{"compound": "ScPd3B", "space_group": "Pm-3m, cubic", "method": "HSE06", "calculated band gap [eV]": 0.00}